initially bare Ru(10-10), after adsorbing 13.1 Cl per nm², 0.92 nm² cell by r2SCAN+rVV10 (remark: a rebuilt layer, which a real surface needn't reach; r2SCAN+rVV10's magnetism here may be an artefact) -> ⟨q_Bader⟩ before modification, lifted surface Ru bonded to 5 added Cl -0.04 e, mean net Bader charge after modification, lifted surface Ru atoms bonded to 5 added Cl atoms 1.40 e
In on Hf's site near the interface of amorphous HfO2 on amorphous In3GaZn2O8, 1.2 Å into the amorphous HfO2 from interface 2, at a site bonded to 6 O by HISS (remark: one site in one model; shallow levels aren't counted) -> stable charge state at the VBM of amorphous In3GaZn2O8 1 e, equilibrium charge state at EF = EC in a-In3GaZn2O8 -1 e
a-InZnO (In:Zn = 1:5), Zn atom (bonded to 4 O at 1.94 to 2.06 Å), quenched sample no. 3, free of defects by HSE06 on r2SCAN geometries (remark: such values missed their lab check; a learned potential made the glass) -> ⁶⁷Zn NMR quadrupolar coupling parameter C_Q 19.9 MHz
a-InGaZnO (In:Ga:Zn = 4:1:1), O atom (bonded to 3 In; 2.70 Å from the defect) at an O vacancy holding two H (charge 0; as two H on metals; the missing O was bonded to 3 In; nearest metals In at 2.1 Å, In at 2.2 Å, In at 2.2 Å, In at 3.0 Å and In at 3.4 Å) by r2SCAN (remark: not checked against measurements; a learned potential made the glass; with the core hole its sign may differ) -> initial-state oxygen 1s core-electron binding energy minus its mean value in the film without defects -0.42 eV, initial-state O 1s core-level shift (CLS) from the same atom's binding energy in the pristine structure -0.24 eV
amorphous In-Ga-Zn oxide (In:Ga:Zn = 10:1:1), In atom (bonded to 6 O; 3.90 Å from the defect) at an O vacancy (charge 0; the missing O was bonded to 2 In and 1 Ga; nearest metals Ga at 1.5 Å, In at 1.6 Å, In at 2.3 Å, In at 3.2 Å and In at 3.5 Å) by LAK on r2SCAN geometries (remark: such values missed their lab check, which had only other elements; a learned potential made the glass) -> C_Q (e²qQ/h) of ¹¹⁵In -168 MHz
diamond (Fd-3m) with 1.56% of the C atoms replaced by Si (2.8×10²¹ cm⁻³), neutral dopants in a periodic supercell, lattice constants fixed at the undoped r2SCAN values, -43m site symmetry by r2SCAN (remark: not checked against measurements) -> mean nearest-neighbour distance of silicon 1.717 Å, displacement Δr of Si relative to the host lattice site 0.00 Å, mean bond distance between the atom to be replaced and its first neighbours in the perfect host crystal 1.541 Å
chlorinated α-Al2O3(0001) (5.1 nm⁻² terminal Cl, 5.1 nm⁻² bridging OH), reaction O-H* + Si2Cl6 → O-Si(SiCl3)Cl2* + HCl (first ligand exchange; SiCl3 = trichlorosilyl), A_cell = 1.37 nm² by r2SCAN+rVV10 (remark: this method missed its lab check on barriers) -> E(TS) − E(adsorbed reactants) 3.01 eV, ETS relative to the separated reactants 2.70 eV, transition-state energy relative to the adsorbed products 0.74 eV, largest energy rise from any state to any later state along the reaction coordinate, including product desorption 3.01 eV
β-Si3N4(0001) (NH2: 6.0 nm⁻², NH: 6.0 nm⁻²), band of the symmetric N-H stretch of weakly hydrogen-bonded NH2 bonded to Si (3 modes per cell) at the reacting site before the step N-H* + RuCp2 → N-Ru(C5H5)* + CpH, 1.5 nm² per periodic cell by r2SCAN+rVV10 (remark: such values missed their lab check in r2SCAN+rVV10; rough for a hydrogen-bonded group) -> anharmonic wavenumber ν̃_anh (Morse approximation) 3339 cm⁻¹
ZnTe [F-43m], P on Te's site next to a vacancy of Te, charge +1, Cs symmetry by PBEsol at r2SCAN's lattice -> average P–Zn bond length (4 bonds of the defect P, 64-site supercell, single k-point) 2.317 Å
SiH3SiH2 adsorbed on the Si-terminated TaSi2(10-12) surface precovered with 11.8 Si atoms/nm², slab cell with a surface area of 1.53 nm² by optB88-vdW//rev-vdW-DF2 (remark: the same calculation in rev-vdW-DF2 missed its lab check on clean surfaces) -> reaction energy of formation from gaseous SiH4 and gaseous H2 -0.99 eV
Se at the Σ5 (210)[001] symmetric tilt grain boundary in bcc Mo, one solute atom per 0.89 nm² by r2SCAN (remark: this method missed its lab check) -> E_seg at the most favorable segregation site, relative to a substitutional site in bulk Mo (negative if bound) -1.87 eV
V_O near the SiO2/Si(001) interface, model 3, site in the amorphous SiO2 film, 0.4 Å off interface 1, CN = 2 (Si) by TASK (remark: one site in one model; one charge is only metastable; the same calculation in HSE06 missed its lab check) -> +2/0 trap level above the silicon valence band edge -1.50 eV, +1/0 trap level above the silicon valence band edge -3.06 eV
a-InGaZnO (In:Ga:Zn = 3:2:1), Ga atom (bonded to 4 O; 3.70 Å from the defect) at interstitial H (charge -1; as H on metal; nearest metals Zn at 1.7 Å, In at 1.8 Å, In at 2.6 Å, In at 3.3 Å and Ga at 3.7 Å) by r2SCAN (remark: such values missed their lab check; a learned potential made the glass; usually not the lowest form at this charge) -> ⁷¹Ga quadrupolar coupling constant C_Q 21.7 MHz, ηQ 0.38
monoclinic Al7BN8 [Cm, monoclinic], interstitial Pt atom (Pt(i)), ordered alloy by HSE06 -> minimum Pt–N interatomic distance in charge state +4 2.07 Å, minimum Pt–N interatomic distance in charge state +2 1.82 Å, minimum Pt–B interatomic distance in charge state +1 1.93 Å, minimum Pt–B interatomic distance in charge state 0 1.90 Å, minimum Pt–B interatomic distance in charge state -2 1.93 Å
GeSe2 with an amorphous structure, reaction Ge-Se + H2 → Ge-H + H-Se of one molecule with one Ge-Se bond, site selected for a low-lying product state, Ge–Se distance 2.4 Å, first shell of 4 Se for the attacked Ge and 2 Ge for the leaving Se, Ge–Se–Ge = 79° by r2SCAN+rVV10 (remark: a learned potential made the glass) -> ΔE_ZPE (free gas + empty glass → pre-reactive complex) 0.11 eV, transition-state ΔZPE with respect to the free molecule and the bare glass 0.08 eV, ΔE_ZPE for the reaction (starting from the free gas and the empty glass) 0.13 eV
breaking of the Si-O bond in a cluster model of SiO2, SiF3-OSiH3, on reaction with HF in the aqueous phase, cluster-continuum, 1 added explicit waters, etchant at 1 M, addition–elimination via an adduct by LC-ωPBE-D3(BJ)/SMD//B3LYP-D4 (remark: this method missed its lab check; the change with temperature is unreliable) -> common logarithm of the transition-state theory (TST) rate per bond per second in 1 molar etchant at 80 °C 2.2
(101)-oriented α-cristobalite SiO2 with a single-silanol surface concentration of 4.9 × 10¹⁴ cm⁻², O atom (in C3H9O4Si; bonded to H and O; donating an H bond to O) of the adsorbed product of the step O-SiHMe(OEt)* + O3 → O-SiMe(OEt)(OOOH)* (earlier: SiHMe(OEt)2 binds at O-H and loses OEt as EtOH), θ = 0.61 nm⁻² by r2SCAN on r2SCAN+rVV10 geometries (remark: the product may have lower forms; less sure, as electrons probably drifted into a level that the hole pulls down) -> Bader charge on core-ionised O, counting the hole's positive charge -0.37 e, adsorbate Bader electron gain in the core-hole state (overstates charge transfer) 0.12
clean (111) surface of bixbyite In2O3, reaction In(OiPr)* + iPrOH(g) → In(OiPr)2* + H* (on O) at a top In atom (originally bonded to 5 O), 1.78 nm² slab cell by RPBE//r2SCAN+rVV10 (remark: not checked against measurements; a state may be metastable) -> energy of reaction for ligand uptake 0.25 eV
a-InGaZnO4 model prepared by cooling at 3 K/ps, O atom (bonded to 2 In and 1 Ga; 3.90 Å from the defect) at interstitial H (charge -1; as H on metal; nearest metals In at 1.8 Å, Zn at 2.5 Å, Ga at 2.9 Å, In at 3.1 Å and Ga at 3.1 Å) by r2SCAN (remark: not checked against measurements; a learned potential made the glass; usually not the lowest form at this charge; includes a lasting rearrangement of the glass; without the cell's charged background, about 0.2 eV higher per unit of positive charge; with the core hole its sign may differ) -> initial-state oxygen 1s core-electron binding energy minus its mean value in the film without defects -0.49 eV, initial-state O 1s core-level shift (CLS) from the same atom's binding energy in the pristine structure -0.10 eV
Na2Si2O5 with an amorphous structure, reaction Na-O + NH3 → Na-NH2 + H-O of one molecule with one Na-O bond, single 2.2 Å Na–O bond, a low-TS, low-product choice, attacked Na linked to 3 O, leaving O linked to 1 Si and 2 Na at angles of 87° and 145° to the bond by rev-vdW-DF2 on r2SCAN+rVV10 geometries (remark: not checked against measurements; a learned potential made the glass; other bonds change too; the search is unsure in glasses with a metal; includes a lasting rearrangement of the glass) -> encounter complex energy relative to the infinitely separated molecule and glass -0.50 eV
the reactant complex of the gas-phase protolysis Cu(P(CH3)3)(acac) + CH3OH → Cu(P(CH3)3)(CH3O) + Hacac, singlet; Hacac: acetylacetone (enol), acac: acetylacetonate by PBE0-D3(BJ)//ωB97X-D3(BJ) (remark: not checked against measurements) -> H − H(separated reactants) at 298 K -46.5 kJ mol⁻¹
a-GaZnO (Ga:Zn = 1:2), Ga atom (bonded to 4 O at 1.84 to 1.91 Å), quenched sample no. 6, free of defects by r2SCAN (remark: such values missed their lab check; a learned potential made the glass) -> ⁷¹Ga quadrupolar coupling constant C_Q 14.6 MHz, ηQ 0.48
an extra Mo atom in amorphous SiBCN with 8% H, charge 0, mean over cells by r2SCAN (remark: the glass is a bond-switching model; an electronic state is unsure; a saddle is unconfirmed) -> strain energy of the amorphous host at the migration saddle point 6.40 eV
antipolar orthorhombic (Pbca) HfO2 with Y on 6.25% of the cation sites and compensating vacancies on 1.56% of the O sites, clamped to the polar phase's (001) plane at +2% biaxial strain, in its own lowest orientation, one quasi-random Hf30Y2O63 cell by PBEsol (remark: not checked against measurements) -> shortest axis of the pseudocubic unit cell 4.947 Å, intermediate pseudocubic lattice parameter 5.134 Å, pseudocubic long-axis length 5.346 Å